Crystal  Symmetry  System  Method  Acceptor ionization energy (-/0) [eV]  (-/0) CTL below the CBM [eV]
Cu2InAlTe4  I-4, No. 82  N_Te defect  hybrid DFT (HSE06)  0.05  1.50
β-silicon nitride  -  Hf_Si defect  hybrid DFT (HSE06)  4.73  1.04